r²SCAN predicts that the (11-20) surface of GaBN2 in P3m1 (4.3 Å film) has an E_vac − E_CBM of 3.5 eV.

GGA-PBEsol gives a Ga₃Al₂Sb₅(11-20) slab in R3m (8.7 Å thick film) an E_vac − E_CBM of 4.1 eV.

PBEsol+U predicts that a TiSiO₄(100) slab in Cmmm (6.3 Å thick film) has an E_vac − E_CBM of 4.3 eV.

HSE06@PBE predicts that a CdZnSeTe(11-20) slab in R3m (8.8 Å thick film) has an E_vac − E_CBM of 3.8 eV.

PBE+D3(BJ) gives a clinopyroxene MgGeO₃(001) slab in C2/c (7.7 Å thick film) an E_vac − E_CBM of 4.9 eV.

HSE06@PBE gives a two-dimensional crystal of InGaS₂ in R3m (2 ML) (remark: doubtful) an E_vac − E_CBM of 4.5 eV.

DFT-LDA gives a two-dimensional crystal of Ga₂SeS in P6₃mc (2 ML) (remark: doubtful) an E_vac − E_CBM of 3.8 eV.

r²SCAN predicts that an Ag₂O₃(010) slab in Fdd2 (6.5 Å thick film) has an E_vac − E_CBM of 6.5 eV.

GGA-PBE gives a two-dimensional crystal of BiSbS₃ an E_vac − E_CBM of 5.2 eV.

r2SCAN+D3(BJ)-ATM gives an In₄AlN₂Sb₃(11-20) slab in R3m (4.1 Å thick film) an E_vac − E_CBM of 3.9 eV.

GGA-PBEsol gives a 4H-Ge(0001) slab in P6₃/mmc (13.3 Å slab, dangling bonds saturated with H) an E_vac − E_CBM of 4.0 eV.

TPSS predicts that the (110) facet of cassiterite (SnO₂) (13.5 Å thick film) has an E_vac − E_CBM of 6.5 eV. Experiment gives SnO2 (P42/mnm) an electron affinity of 4.8 eV.

rSCAN gives a h-MgO(10-10) slab in P6₃/mmc (18.3 Å thick film) an E_vac − E_CBM of 1.9 eV. Experimentally, MgO (Fm-3m) has an electron affinity of 0.85 eV.

GGA-PBEsol predicts that an InAlAsSb(11-20) slab in P3m1 (4.3 Å thick film) has an E_vac − E_CBM of 3.7 eV.

TPSS predicts that a two-dimensional crystal of Sb₂SeTe₂ (remark: doubtful) has an E_vac − E_CBM of 4.2 eV.

GGA-PBEsol predicts that the (010) surface of monoclinic HfO2 in P21/c (10.3 Å film) has an E_vac − E_CBM of 1.8 eV. As measured, HfO2 (phase not stated) has an electron affinity of 2.5 eV.